Computed values

* InGa3S4 (P3m1), Sb substituting for S (site 1 of 4), 1 in 16: PBE+D3(BJ) cell parameter a 3.649 Å, c 16.02 Å, average distance from the impurity site to the 3 nearest atoms 2.826 Å, lattice volume change on a per-atom basis 2.690 %
* ordered In0.75Ga0.25Te0.5Se0.25S0.25 (Cm, #8): r²SCAN+D3(BJ) hole eff. mass (directional harmonic avg.) 0.237 m_0, energy of mixing ΔE_mix (reference states: In4Te2SeS and Ga4Te2SeS, both in space group Cm) -2.033 meV per atom
* BiPd (P6_3/mmc, #194), substitutional Sb on the Bi site, doped with 6.25% antimony: r2SCAN meta-GGA cell parameter a 4.273 Å, c 5.700 Å, average distance from the impurity site to the 6 nearest atoms 2.757 Å, lattice volume change on a per-atom basis -0.683 %
* SiC7 (P-42m, #111), substitutional As on the Si site, -1% biaxial strain in the (001) plane, 1/4 doping: DFT (PBEsol) computed largest gap near E_F 2.367 eV, computed electronic gap between occupied and empty levels 0.000 eV